Computed values

With PBEsol, we obtain for BaPt₅ (P6/mmm) (+0.5% biaxial strain in the (11-20) plane) a density of states within about 0.2 eV of the Fermi level of 0.622 states/eV per atom, an energy relative to the unstrained cell of 0.934 meV/atom and a mean in-plane stress, positive in tension of 1.451 GPa. With r²SCAN, we obtain for BaIrAgIn₂ (I4mm) a density of states within about 0.2 eV of the Fermi level of 0.570 states/eV per atom. Calculations on Eu2STe (P4/mmm) (-1% uniaxial strain along [001]) with PBE (remark: doubtful) yield a density of states within about 0.2 eV of the Fermi level of 0.680 states/eV per atom and a spin polarisation near the Fermi level of 84.16 %. Calculations on C16 Zr₂Rh with PBEsol+SOC yield a density of states within about 0.2 eV of the Fermi level of 1.376 states/eV per atom.